In3P2As (Imm2)
functional: GFN1-xTB (tight binding)
volume: 27.0 Å³/atom

Sn8GeSi (#82)
functional: HSE06
volume: 32.1 Å³/atom